Calculated properties

GaEt3 adsorbed on bare Ti(0001), not dissociated, surface concentration 0.84E14 cm-2
functional: r2SCAN+rVV10
remark: the slab's magnetism is unchecked; the slab's magnetism is probably much exaggerated; at best metastable, as a reacted form is lower in r2SCAN+rVV10
work function change on adsorption: -0.60 eV
magnitude of the adsorbate's Hirshfeld spin moment: 0.45 μB